Computed values

Ir-Au-Al compound IrAu$_{15}$Al$_{32}$ (Im$\bar{3}$m) / r2SCAN / elastic shear modulus: 48 GPa / Young's modulus E: 128 GPa
bismuth gallium oxide Bi$_3$GaO$_6$ (Cmc2$_1$) / r2SCAN / electronic contribution to the dielectric constant from r2SCAN: 5.62
CoCrO4 (R-3) / r2SCAN+U+rVV10 / site magnetic moment (max.): 2.45 μ_B / saturation magnetization: 0.00 T / energy by which FM order is favored over the best competing order: -17 meV per magnetic atom
TbLu3Br6 (C2/m) / r2SCAN+rVV10 / elastic shear modulus: 13 GPa / Young's modulus E: 32 GPa
titanium niobium sulfide TiNb$_4$S$_4$ (C2/m) / r2SCAN / E$_f$: -1.12 eV per atom
boron oxyfluoride (BOF) (Pca2$_1$), (010)-oriented surface / r2SCAN / surface energy: 0.03 J m-2
Nb$_{12}$BeAl$_4$BC$_6$ (P$\bar{6}$) / r2SCAN / total magnetic moment per atom: 0.00 μB per atom
hexagonal BaTiO3 (P63/mmc) / HSE06 / theoretical minimum vertical gap between the valence and conduction bands: 3.36 eV / theoretical band gap including spin-orbit coupling: 3.36 eV / volumetric mass density: 5.92 g/cm^3 / energy above the lowest-energy combination of other phases: 5 meV atom⁻¹ [experimental value: density = 5.806 g/cm³ (hexagonal); BaTiO3 (P4mm): smallest direct gap = 3.05 eV (298 K, optical absorption); BaTiO3 (perovskite, P4mm): band gap = 3.3 eV (approximate)]
manganese palladium germanide Mn$_9$Pd$_{10}$Ge$_8$ (R3m), (11$\bar{2}$0)-oriented surface / r2SCAN / surface energy: 1.36 J m-2
La$_5$SiTe$_4$(001) (I4/m) / r2SCAN / NH$_3$ adsorption energy ΔE$_{ads}$ in the molecular state from r2SCAN: -0.85 eV
Cs-Co-Al compound CsCo$_2$Al$_9$ (P6/mmm) / r2SCAN / bulk elastic modulus: 78 GPa
lanthanum manganese titanium oxide LaMnTi$_2$O$_6$ (P4$_2$/nmc), species: O2 / r2SCAN / negative of the reaction energy for O$_2$ uptake: 8.19 eV per molecule / O$_2$ uptake by weight in the first reaction step: 2.1 %
double perovskite strontium aluminum tantalate (Fm$\bar{3}$m), $\mathrm{Na_{Sr}}$ center / r2SCAN, against HSE06's band edges / E$_A$ − E$_V$ of the dopant: 0.53 eV / ionisation energy of the defect's deepest level with respect to the closer band edge: 0.53 eV
La4PdCu2Si3HCl (R3m) / r2SCAN / flatness of the minimum-surface-energy crystal shape: 2.28 / Wulff area ratio A$_{hkl}$/A$_{total}$ for the dominant form: 44 % / average surface energy γ$_{avg}$ of the Wulff particle: 0.84 J m-2 / formation energy of a 5 nm nanoparticle: -0.854 eV per atom / ECS sphericity: 0.84
Mg5PdCd4Si10P20 (I-4), neutral Mg vacancy, Mg-rich / r2SCAN / E$_{form}$: 3.93 eV
strontium gallium selenide SrGa$_4$Se$_7$ (Pmn2$_1$) / r2SCAN+rVV10 / total magnetic moment per atom: 0.00 μB per atom
WMoO6 (P21/m) / r2SCAN+U / E$_f$: -1.99 eV per atom
sodium magnesium molybdenum nitride Na$_4$MgMoN$_4$ (I222) / r2SCAN / E$_f$: -0.53 eV per atom
cadmium tellurate (CdTeO$_4$) (Pbcn) / r2SCAN / bulk elastic modulus: 115 GPa
zinc beryllium selenide ZnBe$_3$Se$_4$ (Amm2) / r2SCAN+rVV10 / bulk elastic modulus: 77 GPa
CuSe (Cmcm) / r2SCAN / E$_f$: -0.19 eV per atom [experimental value: formation enthalpy = -36.8 kJ/mol (β, 298 K)]
RbHfAsS (P21/m) / HSE06 / theoretical minimum vertical gap between the valence and conduction bands: 0.80 eV / theoretical band gap including spin-orbit coupling: 0.79 eV
In36GaBi35O (Cm) / r2SCAN / V/N: 31.3 Å^3/atom
WFeB2 (Pmc21) / r2SCAN (remark: the magnetic order is undecided) / total magnetic moment per atom: 0.51 μB per atom
barium copper silicide BaCuSi (P2$_1$3) / r2SCAN / theoretical E$_{gap}$: 0.00 eV
Fe-Co compound Fe$_7$Co (Im$\bar{3}$m) / r2SCAN / site magnetic moment (max.): 2.82 μ_B / saturation magnetization: 2.55 T / unsigned degree of spin polarisation at E$_F$: 64 % / energy by which FM order is favored over the best competing order: 181 meV per magnetic atom
tantalum chromium manganese silicide TaCrMnSi$_6$ (I4mm) / r2SCAN / bulk elastic modulus: 188 GPa
tantalum pentoxide (Ta$_2$O$_5$) (I4/mmm), spin-unpolarized / HSE06 / E$_f$: -2.91 eV per atom [experimental value: Ta2O5 (phase not stated): formation enthalpy = -3.028 eV/atom (298 K, combustion calorimetry)]
LaMn2Ni3 (Cmmm) / r2SCAN / elastic shear modulus: 49 GPa / Young's modulus E: 128 GPa
layered lithium chromium oxide (R$\bar{3}$m) / r2SCAN / volumetric mass density: 4.36 g/cm^3 / cohesive energy of the solid: 5.12 eV per atom
CoSc2SbI2 (P3m1) / HSE06 / theoretical minimum vertical gap between the valence and conduction bands: 1.50 eV / theoretical band gap including spin-orbit coupling: 1.08 eV
Er-Pt-Al compound ErPt$_2$Al$_3$ (P6/mmm) / r2SCAN / elastic shear modulus: 78 GPa / Young's modulus E: 198 GPa